Calculated properties

formula; case; functional; remark; result
AlN(0001), with NH2 on three in four of the top Al atoms and NH3 on the rest, then modified (NH2 replaced by Cl: 1.0 per nm²); recoil ejection of Cl from the surface, kick along the outward normal to the Cl atom, which has 1 Cl-Al bond to the surface and lies 0.22 Å below the highest atom, 1.00 nm² cell at 0 K; r²SCAN molecular dynamics; not checked against measurements; "outward kinetic energy left to the Cl once it has escaped (estimated after a recoil of 7.106 eV) 0.41 eV; outward kinetic energy left to the Cl once it has escaped (estimated after a recoil of 7.78 eV) 1.13 eV"
amorphous Ga-Zn oxide (Ga:Zn = 1:2); "O atom (bonded to 2 Ga and 1 Zn; 3.13 Å from the defect) at interstitial H (charge -1; as H on metal; nearest metals Zn at 1.6 Å, Zn at 2.0 Å, Zn at 2.7 Å, Zn at 2.9 Å and Zn at 3.0 Å)"; DFT (r2SCAN); "not checked against measurements; a learned potential made the glass; usually not the lowest form at this charge; includes a lasting rearrangement of the glass; without the cell's charged background, about 0.2 eV higher per unit of positive charge; with the core hole its sign may differ"; "initial-state O 1s binding-energy shift (relative to its element's mean in the defect-free film) 0.07 eV; initial-state O 1s binding-energy shift (relative to the same atom without the defect) 0.12 eV"
N substituting for O near the interface of Al2O3 on Al0.25Ga0.75N(0001); amorphous Al2O3 on Al0.25Ga0.75N(000-1) (N face), interface no. 2, 1.7 Å from the interface into the Al2O3, site with 3 Al nearest neighbours; hybrid DFT (HSE06); one site in one model; "net spin moment (charge state +2) 1 μB; length of the N atom's shortest bond, to O (charge state +2) 1.347 Å; intrinsic atomic orbital (IAO) charge of the N atom (charge state +2) -0.34 e; largest Hirshfeld spin of one atom, on N (charge state +2) 0.61 μB"
a Si vacancy near the interface of Si4O5N2 on Si(001); 3.4 Å into the Si from interface 1, at a site bonded to 4 Si; hybrid DFT (HSE06); "one site in one model; a nearby site is lower; a lower state of another sort isn't counted; a broken-symmetry spin state; this method missed its lab check"; "effective correlation energy U (charge +1) 0.22 eV; effective correlation energy U (charge 0) 0.65 eV"